First-principles data

When TaMo3 (space group P4/nmm) is calculated with PBEsol, the DOS within ~0.4 eV of EF is 0.484 states/eV per atom. We ran PBEsol on a neutral oxygen interstitial defect in PdPt6V (space group P4/mmm) (32-atom supercell) and found that its DOS within ~0.4 eV of EF is 1.036 states/eV per atom. We ran vdW-DF3-opt1 on CTaTi (space group R3m) and found that its DOS within ~0.4 eV of EF is 0.675 states/eV per atom. When V3W (space group P4/mmm) is calculated with PBEsol, the DOS within ~0.4 eV of EF is 1.315 states/eV per atom. We ran rev-vdW-DF2 on zirconium at the titanium position in Nb5Ta2Ti (space group I4/mmm) (on 1 of 4 sublattice sites) and found that its DOS within ~0.4 eV of EF is 1.506 states/eV per atom. We ran r2SCAN on a neutral aluminum-on-iron antisite (site 1 of 3) in AlFe2Pt3 (space group Cmmm) (36-atom supercell) and found that its DOS within ~0.4 eV of EF is 0.442 states/eV per atom, its spin polarization P close to the Fermi level is -46.42 %, its net μ_spin per cell is 37.62 μB and its maximum atom-resolved spin moment is 3.212 μB. When a neutral selenium-on-sulfur antisite (site 1 of 3) in S3SeSnZr (space group Cm) (36-atom supercell) is calculated with rVV10, the DOS within ~0.4 eV of EF is 0.260 states/eV per atom. When rubidium at the barium position in BaGe2Sr (space group Pmc21) (on 1 of 8 sublattice sites) is calculated with PBEsol, the DOS within ~0.4 eV of EF is 0.427 states/eV per atom. We ran AM05 on a neutral missing hafnium atom in CHfNbSn (space group P-3m1) (32-atom supercell) and found that its DOS within ~0.4 eV of EF is 0.388 states/eV per atom. We ran PBEsol on a neutral palladium-on-germanium antisite (next to 4 Ni, 4 Pd and 1 Rh) in Ge2Ni2PdRh (space group P4mm) (24-atom supercell) and found that its DOS within ~0.4 eV of EF is 0.727 states/eV per atom. When Mo5Ta3 (space group Im-3m) is calculated with r2SCAN+D3(BJ)+SOC, the DOS within ~0.4 eV of EF is 0.545 states/eV per atom. We ran r2SCAN on Ag4Al3 (space group R3) and found that its DOS within ~0.4 eV of EF is 0.283 states/eV per atom. When gallium at the germanium position (next to 1 Ge, 3 Hf and 5 Mo) in Ge4Hf2Mo3 (space group P21/c) (on 1 of 16 sublattice sites) is calculated with r2SCAN, the DOS within ~0.4 eV of EF is 0.575 states/eV per atom. We ran r2SCAN on AgAl4Co3 (space group Im-3m) and found that its DOS within ~0.4 eV of EF is 0.330 states/eV per atom, its spin polarization P close to the Fermi level is 6.60 % and its maximum atom-resolved spin moment is 0.919 μB. When tantalum at the niobium position in a sheet of HfNb2Se6 (on 1 of 6 sublattice sites) is calculated with WC (remark: doubtful: the cells may differ in a second way, such as a distortion that only some of them made, so their differences needn't come from the stated change), the DOS within ~0.4 eV of EF is 0.361 states/eV per atom. When a neutral Hf vacancy (site 1 of 2) in Hf4Nb2C3N3 (space group P2/m) (24-atom cell) is calculated with LDA, the DOS within ~0.4 eV of EF is 0.277 states/eV per atom. When Ag5Te2S (space group C2/c) is calculated with PBEsol, the DOS within ~0.4 eV of EF is 0.369 states/eV per atom. We ran vdW-DF2 on RuNiGe4 (space group I4/mcm) and found that its DOS within ~0.4 eV of EF is 0.540 states/eV per atom. We ran HSE06 on Al substituting for Zn in ZnInSn (space group F-43m) (1 in 8) and found that its DOS within ~0.4 eV of EF is 0.412 states/eV per atom. When Au4MoW (space group Amm2) is calculated with PBEsol, the DOS within ~0.4 eV of EF is 0.784 states/eV per atom and the energy of mixing ΔE_mix (reference states: MoAu2 and WAu2, both in space group Cmcm) is -1.893 meV per atom. When sulfur at the nitrogen position (site 6 of 8) in N8Nb3Ta4Zr (space group P3m1) (doped with 12.5% sulfur) is calculated with TPSS, the DOS within ~0.4 eV of EF is 0.349 states/eV per atom. When platinum at the cobalt position (site 5 of 8) in AgCo8Ni (space group P3m1) (doped with 4.17% platinum) is calculated with r2SCAN+rVV10, the DOS within ~0.4 eV of EF is 0.698 states/eV per atom, the spin polarization P close to the Fermi level is -62.66 %, the net μ_spin per cell is 44.41 μB and the maximum atom-resolved spin moment is 1.987 μB. When Al2Ta (space group Pnma) is calculated with HISS, the DOS within ~0.4 eV of EF is 0.301 states/eV per atom. When a neutral missing lanthanum atom (site 2 of 2) in Ag3La3Zn8 (space group C2/m) (28-atom supercell) is calculated with WC, the DOS within ~0.4 eV of EF is 0.572 states/eV per atom. We ran r2SCAN on Co3Pt3TiW (space group P-4m2) and found that its DOS within ~0.4 eV of EF is 0.636 states/eV per atom, its spin polarization P close to the Fermi level is -29.86 % and its maximum atom-resolved spin moment is 1.838 μB. When a neutral Hf-on-Rh antisite (site 1 of 2) in HfNbRh6 (space group P4/mmm) (32-atom cell) is calculated with r2SCAN, the DOS within ~0.4 eV of EF is 0.655 states/eV per atom. When a neutral missing carbon atom (site 1 of 2) in CGeSi (space group Cm) (36-atom supercell) is calculated with r2SCAN+SOC, the DOS within ~0.4 eV of EF is 0.119 states/eV per atom. We ran PBEsol on Hf6PtAl2 (space group P-62m) and found that its DOS within ~0.4 eV of EF is 0.843 states/eV per atom. When Al3Cu2 (space group P-3m1) is calculated with LDA, the DOS within ~0.4 eV of EF is 0.267 states/eV per atom. We ran r2SCAN on Pt substituting for Cu in CuIn5 (space group I4/mcm) (1 in 4) and found that its DOS within ~0.4 eV of EF is 0.323 states/eV per atom. We ran HSE06 on Mn substituting for V in VCr3 (space group P4/mmm) (1 in 8) and found that its DOS within ~0.4 eV of EF is 0.418 states/eV per atom. When Cu substituting for Rh in La2Rh3Au (space group R-3m) (1 in 12) is calculated with r2SCAN, the DOS within ~0.4 eV of EF is 0.619 states/eV per atom.